First-principles data

| Compound | System | Theory | Remark | Atoms-in-molecules (AIM) charge on Ru in the ground state [e] | Q_Bader of Ru (final state, incl. core-hole charge) [e] |
|---|---|---|---|---|---|
| clean Ru(0001) surface | surface Ru atom (bonded to 9 Ru, and to 2 C of the adsorbate; 0.2 Å above the adsorbate-free surface's top heavy atom) beside intact adsorbed CoCp(CO)2, surface coverage 0.99 nm⁻² | r2SCAN on r2SCAN+rVV10 geometries | at best metastable, as a reacted form is lower | 0.17 | -0.13 |
| bare RuAl(110) surface | surface Ru atom (bonded to 6 Al and 4 Ru, and to 2 Cl of the adsorbate; 0.2 Å above the adsorbate-free surface's top heavy atom) beside reacted SiCl4 (split into Cl2Si (on Ru) and 2 × Cl (on Al and Ru)), surface coverage 1.00 nm⁻² | r2SCAN on r2SCAN+rVV10 geometries | other products may be lower | -1.16 | -1.07 |